Crystal  Space group  Case  Functional  Remark  Net spin moment of the cell [μB]  Largest spin moment on one atom [μB]
InFeB2O6  R-3  Zn substituting for In, 1 in 4  PBEsol  not the ground state  19  3.954
ordered In0.25Ga0.25Al0.5N  P-42c, tetragonal  neutral Ga monovacancy (V_Ga), 32-atom cell  PBEsol  -  1  0.184
glaserite-type Rb$_3$NaRu$_2$O$_8$  -  F$_\text{O}$ defect (2-fold site), 1 in 24  RS-DDH  -  11  0.954
MgGeAs2  I-42d  Nb substituting for Mg, 1 in 10  r2SCAN  -  1  0.620